O6PtSr2Ti (I4/m)
functional: r²SCAN
position of the strongest infrared absorption band: 569 cm⁻¹
highest infrared intensity among the vibrational modes: 4715 km/mol
summed IR intensity ΣI_IR: 16845 km/mol
highest polar LO phonon frequency: 767 cm⁻¹